## WNi2Ru (P4/mmm)
DFT-r2SCAN results
density of electronic states at εF: 0.63 per eV per atom

## Rb₂U₃OsO₁₂ (C2/m)
DFT-HSE06 results
calculated energy band gap: 2.2 eV

## Ba₂PtAu₆Bi (C2/m)
DFT-r2SCAN results
distance between the nearest platinum and gold atoms: 2.71 angstrom
distance between the nearest gold and bismuth atoms: 2.90 angstrom
distance between the nearest barium and gold atoms: 3.34 angstrom

## LaZn₅ (Cmmm)
DFT-r2SCAN results
Vzz at the La nucleus: 5.18 ×10²¹ V/m²
ηQ(La): 0.47
abs(CQ) for La: 25.8 MHz
highest La NQR frequency: 5.40 MHz